Simulation summary

## ZrAg2In [P4mm], neutral Ag-on-In antisite, 32-atom cell, from the pure elements
DFT-PBEsol results
formation energy: 0.39 eV